Calculated properties

At the r2SCAN level, the point defect Vac(Ba) (q = 0) in barium strontium titanium oxide BaSrTiO4 (I4mm, No. 107) (35-atom supercell, referenced to the pure elements) (remark: doubtful: it includes the strain energy of another functional's geometry) shows a formation energy of 8.70 eV.
According to r2SCAN+rVV10, the point defect Co(Ni) in ThNi2B2C (I4/mmm, No. 139) (1 out of 10) has a density of states within about 0.4 eV of the Fermi level of 0.490 states/eV per atom.
At the r2SCAN level, α-NaFeO2(11-20) (R-3m, No. 166) (film thickness 7.6 Å) (remark: not the ground state) shows a largest spin moment on one atom of 3.927 μB.
According to MACE-MPA-0+D3(BJ) (machine-learned potential), a sheet of Ga4N3Cl3 (Cm, No. 8) (1-layer slab) has a formation energy of -0.61 eV per atom.
At the PBE+D3 level, the point defect N(O) (5-fold site) in Na3SbO4 (P2/c, No. 13) (doped with 12.5% nitrogen) shows a net spin moment of the cell of 1 μB and a largest spin moment on one atom of 0.643 μB.
At the PET-MAD-S 1.6 (machine-learned potential) level, the point defect Ti(Ag) (q = 0) in Ti-Ag compound Ti2Ag (I4/mmm, No. 139) ((001) biaxial strain ε = +2%, 27-atom cell, Ti-rich limit) shows a formation energy of 0.62 eV.
At the PBEsol level, the point defect Se(Br) in silver sodium bromide AgNaBr2 (R-3m, No. 166) (1 out of 14) shows a net spin moment of the cell of 1 μB and a largest spin moment on one atom of 0.217 μB.
According to LDA, ordered ScMg0.5Zn0.5AlO4 (Imm2, No. 44) has an electron effective mass of 0.47 electron masses.
According to PET-MAD-S 1.6 (machine-learned potential), ordered W0.5Mo0.5Ge0.5Si1.5(010) (Amm2, No. 38) (film thickness 9.2 Å) has a surface energy of 1.97 J/m².
According to r2SCAN+rVV10, the titanium vanadium tungsten oxide TiV2WO10 (Pmn21, No. 31) has a volume of 15.4 Å³ per atom.
At the PW91 level, the (110) surface of HgTe (F-43m) (9.2 Å film) shows an electron affinity of 4.15 eV. In the lab, HgTe (F-43m) shows an electron affinity of 5.5 eV.
According to LDA, a (100) slab of cobalt nickel silicide CoNiSi4 (Pmmn, No. 59) (film thickness 3.8 Å) has a work function of 4.69 eV.
At the PBE level, CsRbSnI6 (F-43m) shows a volume of 47.5 Å³ per atom.
According to PBEsol, the point defect As(Re) (q = 0) in Re3As2S3 (P-62m, No. 189) (24-atom supercell) has a mean outward shift of the defect site's first shell of neighbours of 0.092 Å and a largest shift of a host atom of 0.190 Å.
According to PBEsol+D3(BJ), aragonite-type SrCO3(001) (film thickness 16.8 Å) (remark: doubtful: it includes the strain energy of another functional's geometry) has a surface energy of 0.99 J/m².
According to r2SCAN, the point defect Hf(Ti) in titanium silicide TiSi (Cmmm, No. 65) (doped with 25% hafnium) has a lattice constant a of 3.750 Å, a lattice constant b of 4.350 Å, a lattice constant c of 3.752 Å, a mean distance from the doped site to its 12 nearest neighbours of 2.815 Å and a change in volume per atom of 6.228 %.